Q: What does DFT (r2SCAN) give for B2EuO4 (C2/c) (remark: the magnetic order is undecided)?
A: The largest atomic moment is 6.72 μB, the magnetisation is 1.02 T and the lead of parallel spins over the best other order is 0.0 meV per magnetic atom.

Task: estimate the r2SCAN+rVV10 result for GdAg8Hg15BeB7Se32 (P2) (remark: the magnetic order is undecided).
Answer: largest atomic moment 6.98 μB, magnetisation 0.05 T and lead of parallel spins over the best other order 0.0 meV per magnetic atom